When the reactant-side complex (gas-phase silylation, CoCl2 + Si2H6 → Co(SiH3)Cl + SiH3Cl) (quartet) is calculated with ωB97X-D3(BJ), the Si-Cl distance (bond that the reaction forms) is 3.36 Å and the Si-Cl Mayer bond order (bond that the reaction forms) is 0.04.

We ran ωB97X-D3(BJ) on the transition state of the gas-phase ligand exchange InCl3 + Si(CH3)3(N(CH3)2) → In(N(CH3)2)Cl2 + SiCl(CH3)3 (singlet path) and found that its Si-Cl distance (forming bond) is 2.28 Å and its Si-Cl Mayer bond order (forming bond) is 0.71.

We ran ωB97X-D3(BJ) on the transition structure for gas-phase silyl-group transfer between VOCl3 and Si2Cl6 to form VO(SiCl3)Cl2 and SiCl4 (singlet path) and found that its Si-Cl distance (forming bond) is 2.32 Å and its Si-Cl Mayer bond order (forming bond) is 0.65.

We ran ωB97X-D3(BJ) on the product complex of the gas-phase ligand exchange InCl3 + SiF4 → InCl2F + SiClF3 (singlet) and found that its Si-Cl distance (bond that the reaction forms) is 1.98 Å and its Si-Cl Mayer bond order (bond that the reaction forms) is 1.33.

We ran ωB97X-D3(BJ) on SiHCl(OH)2 + H2O → SiH(OH)3 + HCl (gas-phase protonolysis) and found that its Si-Cl distance (reacting bond in the first reactant) is 2.06 Å, its Si-Cl Mayer bond order (reacting bond in the first reactant) is 1.13, its Hirshfeld charge on the Si in the first reactant is 0.47 e, its H-O distance (reacting bond in the second reactant) is 0.96 Å and its H-O Mayer bond order (reacting bond in the second reactant) is 1.00.

When the transition state of the gas-phase ligand exchange SiH2ClCH3 + Al(CH3)3 → SiH2(CH3)2 + Al(CH3)2Cl (singlet path) is calculated with ωB97X-D3(BJ), the Si-Cl distance (breaking bond) is 2.35 Å, the Si-Cl Mayer bond order (breaking bond) is 0.62, the Al-C distance (breaking bond) is 2.05 Å, the Al-C Mayer bond order (breaking bond) is 0.69, the Si-C distance (forming bond) is 2.41 Å and the Si-C Mayer bond order (forming bond) is 0.45.